Calculated properties

Q: What does PBEsol give for a (100) slab of TiSc4As5 (about 8 Å thick ({310} on the underlying cubic axes), with Lu for the outermost Sc)?
A: The E_vac − E_F is 3.99 eV.

Task: estimate the r2SCAN result for W4TaTi3 (100) (space group Cmm2) (6.3 Å film).
Answer: E_vac − E_F 3.84 eV

Q: What does HSE06 give for Ca4Sb2N (100) (space group I4/mmm) (7.1 Å film)?
A: The E_vac − E_F is 3.43 eV.

Task: estimate the HSE06 result for the (10-10) surface of WCo (space group R-3m) (3.9 Å film).
Answer: E_vac − E_F 4.33 eV

Q: What does LDA give for the (11-20) surface of SrAu3 (space group R-3m) (9.3 Å film)?
A: The E_vac − E_F is 4.55 eV.

Q: What does HSE06 give for a (11-20) slab of Mo2TaC (about 8 Å thick (on the ordered crystal's own axes), with Cr for the outermost Mo) (remark: doubtful)?
A: The E_vac − E_F is 3.87 eV.

Task: estimate the r2SCAN result for neutral tellurium on the selenium site in a sheet of TiZrSe2Te2 (36-atom cell).
Answer: E_vac − E_F 5.13 eV

Q: What does r2SCAN+SOC give for the (110) surface of PtAuAgZn (space group P4mm) (4.1 Å film)?
A: The E_vac − E_F is 4.80 eV.